First-principles data

compound, symmetry, case, functional, remark, surface energy [J/m²]
ramsdellite MnO2, Pnma, "(100) surface, 9.0 Å film", PBE+U, not the ground state; doubtful: it includes the strain energy of another functional's geometry, 1.17
In3GaN4, Cm, "(010) surface, 5.2 Å film", DFT (PBEsol), -, 1.50